DFT results

1. indium zinc oxide (amorphous, 1 In per 3 Zn), Zn atom (bonded to 4 O; 3.86 Å from the defect) at an O vacancy holding one H (charge -1; as H on metal; the missing O was bonded to 1 In and 3 Zn; nearest metals Zn at 1.9 Å, Zn at 2.0 Å, Zn at 2.1 Å, In at 2.2 Å and Zn at 3.1 Å): r2SCAN (remark: not checked against measurements; a learned potential made the glass; it may ionize in a larger cell; metals trap two of the electrons, and in HSE06 such forms are almost never as stable as charge +1; without the cell's charged background, about 0.2 eV higher per unit of positive charge; with the core hole its sign may differ) initial-state zinc 1s core-electron binding energy minus its mean value in the film without defects -0.01 eV, initial-state contribution to the Zn 1s binding energy shift, referenced to the same atom with no defect present 0.10 eV